r²SCAN+rVV10 gives GaEt3 adsorbed on amorphous SiO2 with 4.1 Si-CH3 per nm² (coverage 0.69 per nm², intact) (remark: one small patch, and a learned potential made the glass) a Bader charge on the adsorbate (net, positive for electron loss) of -0.01 e and a VL shift upon adsorption of 0.34 eV.
r²SCAN+rVV10 predicts that O2/hydroxylated wz-ZnO(0001) with a bridging OH coverage of 5.6 nm⁻² (coverage 0.92 per nm², intact) (remark: the slab has an unscreened polarization field) has a Bader charge on the adsorbate (net, positive for electron loss) of -0.07 e, a VL shift upon adsorption of 0.02 eV and an adsorbate spin magnetic moment from Hirshfeld partitioning (absolute value) of 1.92 Bohr magnetons.
r²SCAN+rVV10 gives SiH2(NEt2)2 adsorbed on bare Cu(111) (coverage 0.67 per nm², intact) a Bader charge on the adsorbate (net, positive for electron loss) of -0.01 e and an adsorbate-induced work-function shift, Δφ of -1.13 eV.
r²SCAN+rVV10 gives Co(CO)3(NO) on fluorinated monoclinic HfO2(-111) with 18.3 F/nm² (coverage 0.76 per nm², intact) (remark: the surface is metastable, as it has a lower form) a Bader charge on the adsorbate (net, positive for electron loss) of 0.02 e and a VL shift upon adsorption of -0.11 eV.
r²SCAN+rVV10 gives a single O atom on hydroxylated monoclinic-phase ZrO2(001) with a bridging OH density of 7.5 nm⁻² (coverage 0.93 per nm²) (remark: a bond of the surface opens) a Bader charge on the adsorbate (net, positive for electron loss) of -0.71 e, a VL shift upon adsorption of 0.01 eV and an adsorbate spin magnetic moment from Hirshfeld partitioning (absolute value) of 0.00 Bohr magnetons.
rev-vdW-DF2 predicts that cyclo[C(CH2CH3)(Si)CHCHCHCH] adsorbed on Ni/Si-terminated NiSi(111) has a Bader charge on the adsorbate (net) of -1.00 e, a change in work function due to adsorption of one adsorbate per 1.16 nm² of -0.60 eV and a highest harmonic wavenumber of the adsorbate of 3100 cm⁻¹.
r²SCAN+rVV10 predicts that HfCl4 adsorbed on AlN(10-10), with one OH on each top Al and one H on each top N (coverage 1.08 per nm², intact) (remark: the surface is metastable, as it has a lower form) has a Bader charge on the adsorbate (net, positive for electron loss) of -0.12 e and a VL shift upon adsorption of 1.58 eV.
r²SCAN+rVV10 gives SiH4 adsorbate on a clean MgO(100) substrate (coverage 0.71 per nm², intact) a Bader charge on the adsorbate (net, positive for electron loss) of -0.05 e and a VL shift upon adsorption of 0.02 eV.
r²SCAN+rVV10 gives RuCp2 adsorbed on Si(100)-(2×1), with one H on each dimer atom (coverage 0.85 per nm², intact) a Bader charge on the adsorbate (net, positive for electron loss) of 0.00 e and a VL shift upon adsorption of -0.25 eV.
rev-vdW-DF2 gives SiH3 adsorbed on Co(0001) a Bader charge on the adsorbate (net) of 0.06 e, a change in work function due to adsorption of one adsorbate per 0.85 nm² of -0.34 eV and a highest harmonic wavenumber of the adsorbate of 2144 cm⁻¹.
rev-vdW-DF2 predicts that Al(C2H5)3 adsorbed on Al-terminated θ-CuAl2(001) precovered with 6.2 C2H5 per nm² (1.46 nm² cell) (remark: the surface itself rearranges) has a Bader charge on the adsorbate (net) of 0.00 e, a ΔWF on adsorption of 0.16 eV and a highest harmonic wavenumber of the adsorbate of 2987 cm⁻¹.
rev-vdW-DF2 predicts that CH3CH2CH2 adsorbed on the Si-terminated NiSi2(111) surface has a Bader charge on the adsorbate (net) of -0.60 e, a change in work function due to adsorption of one adsorbate per 1.15 nm² of -0.23 eV and a highest harmonic wavenumber of the adsorbate of 3007 cm⁻¹.
r²SCAN+rVV10 predicts that SiH3(NiPr2) adsorbed on a free sheet of graphene (coverage 0.77 per nm², intact) has a Bader charge on the adsorbate (net, positive for electron loss) of -0.01 e and an adsorbate-induced work-function shift, Δφ of 0.37 eV.
rev-vdW-DF2 predicts that Al/Rh-terminated RhAl(110) with adsorbed CH3N(CH2)CH2 has a Bader charge on the adsorbate (net) of -0.62 e, a change in work function due to adsorption of one adsorbate per 1.01 nm² of -0.75 eV and a highest harmonic wavenumber of the adsorbate of 3021 cm⁻¹.
rev-vdW-DF2 gives the cyclic adsorbate cyclo[C(C)CCHCHCH] on an Ir(211) slab a Bader charge on the adsorbate (net) of -0.52 e, a change in work function due to adsorption of one adsorbate per 1.09 nm² of -0.88 eV and a highest harmonic wavenumber of the adsorbate of 3152 cm⁻¹.
rev-vdW-DF2 gives AlH3(N(CH3)3) adsorbed on Al/Ni-terminated NiAl(110) precovered with 1.2 iPr-amd per nm² (1.64 nm² cell, iPr-amd: N,N'-diisopropylacetamidinate) a Bader charge on the adsorbate (net) of 0.34 e, a ΔWF on adsorption of -0.48 eV and a highest harmonic wavenumber of the adsorbate of 3057 cm⁻¹.
r²SCAN+rVV10 gives H2O adsorbed on fluorinated anatase TiO2(001), with 4.7 terminal F per nm² (coverage 0.78 per nm², intact) (remark: the real surface's reconstruction is left out) a Bader charge on the adsorbate (net, positive for electron loss) of 0.10 e and a VL shift upon adsorption of -0.49 eV.
rev-vdW-DF2 predicts that CH3C(C)O(ads) on Rh(111) has a Bader charge on the adsorbate (net) of -0.55 e, a change in work function due to adsorption of one adsorbate per 1.01 nm² of -0.35 eV and a highest harmonic wavenumber of the adsorbate of 3042 cm⁻¹.
rev-vdW-DF2 predicts that Ta((CH3)3CN)(ads) on TaSi2(10-12) with outermost Si layer has a Bader charge on the adsorbate (net) of -0.29 e, a change in work function due to adsorption of one adsorbate per 1.53 nm² of -1.11 eV and a highest harmonic wavenumber of the adsorbate of 3011 cm⁻¹.
rev-vdW-DF2 predicts that HCOOH adsorbed on the Mo(110) surface with 2.3 preadsorbed Cp ligands per nm² (1.75 nm² cell) has a Bader charge on the adsorbate (net) of -0.95 e, a ΔWF on adsorption of 0.10 eV and a highest harmonic wavenumber of the adsorbate of 3553 cm⁻¹.
rev-vdW-DF2 predicts that CH2CHC(ads) on Ru(10-15) has a Bader charge on the adsorbate (net) of -0.73 e, a change in work function due to adsorption of one adsorbate per 1.35 nm² of -0.24 eV and a highest harmonic wavenumber of the adsorbate of 3035 cm⁻¹.
rev-vdW-DF2 gives Hf/N-terminated HfN(100) with adsorbed Hf(HBr)(NH)Br (remark: the program warned about an electronic state) a Bader charge on the adsorbate (net) of -0.56 e, a change in work function due to adsorption of one adsorbate per 1.03 nm² of 0.00 eV and a highest harmonic wavenumber of the adsorbate of 3432 cm⁻¹.
rev-vdW-DF2 gives adsorbed SiBrI on Si-terminated C54-TiSi2(111) (remark: some starts fell apart, so it may be short-lived) a Bader charge on the adsorbate (net) of -0.30 e, a change in work function due to adsorption of one adsorbate per 1.36 nm² of 0.17 eV and a highest harmonic wavenumber of the adsorbate of 393 cm⁻¹.
rev-vdW-DF2 gives Al(C2H5)3Cl adsorbed on Al/Ir-terminated IrAl(110) (remark: a bond is so stretched that an adsorbate may be little more than its pieces; some starts fell apart, so it may be short-lived) a Bader charge on the adsorbate (net) of -0.08 e, a change in work function due to adsorption of one adsorbate per 1.02 nm² of -0.61 eV and a highest harmonic wavenumber of the adsorbate of 3012 cm⁻¹.
rev-vdW-DF2 predicts that AlCpCl adsorbed on Al-terminated γ-TiAl(110) (remark: some starts fell apart, so it may be short-lived) has a Bader charge on the adsorbate (net) of -0.80 e, a change in work function due to adsorption of one adsorbate per 1.37 nm² of -0.13 eV and a highest harmonic wavenumber of the adsorbate of 3138 cm⁻¹.
r²SCAN+rVV10 gives WCl6 adsorbate on a clean RuAl(110) substrate (coverage 1.00 per nm², intact) (remark: at best metastable, as a reacted form is lower in r2SCAN+rVV10) a Bader charge on the adsorbate (net, positive for electron loss) of -0.98 e and an adsorbate-induced work-function shift, Δφ of 0.66 eV.
r²SCAN+rVV10 predicts that SiCl4-adsorbed hydroxylated bixbyite Y2O3 (111) surface, 3.1 bridging OH groups/nm² (coverage 0.52 per nm², intact) (remark: at best metastable, as a reacted form is lower in r2SCAN+rVV10) has a Bader charge on the adsorbate (net, positive for electron loss) of -0.06 e and a VL shift upon adsorption of 1.04 eV.
rev-vdW-DF2 predicts that CO adsorbed on Co/Si-terminated CoSi(100) precovered with 3.8 CO per nm² (1.56 nm² cell) has a Bader charge on the adsorbate (net) of -0.21 e, a ΔWF on adsorption of 0.09 eV and a highest harmonic wavenumber of the adsorbate of 1993 cm⁻¹.
rev-vdW-DF2 predicts that TaCl2 adsorbed on Al-terminated Al3Ta(110) has a Bader charge on the adsorbate (net) of -0.47 e, a change in work function due to adsorption of one adsorbate per 1.4 nm² of 0.61 eV and a highest harmonic wavenumber of the adsorbate of 327 cm⁻¹.
rev-vdW-DF2 gives CH2C adsorbed on the Si-terminated NbSi2(10-12) surface a Bader charge on the adsorbate (net) of -1.45 e, a change in work function due to adsorption of one adsorbate per 1.53 nm² of -0.18 eV and a highest harmonic wavenumber of the adsorbate of 3038 cm⁻¹.
rev-vdW-DF2 predicts that CH3CH2CHC adsorbed on the Si-terminated CoSi2(111) surface has a Bader charge on the adsorbate (net) of -0.87 e, a change in work function due to adsorption of one adsorbate per 1.12 nm² of -0.41 eV and a highest harmonic wavenumber of the adsorbate of 3011 cm⁻¹.
r²SCAN+rVV10 gives Hf(OtBu)4 adsorbed on amorphous Al2O3 with 7.2 OH per nm² (coverage 0.45 per nm², intact) (remark: partly dissociated, with a bond stretched by over 18%; one small patch, and a learned potential made the glass; the surface is metastable, as it has a lower form; a bond of the surface opens) a Bader charge on the adsorbate (net, positive for electron loss) of -0.04 e and a VL shift upon adsorption of -0.41 eV.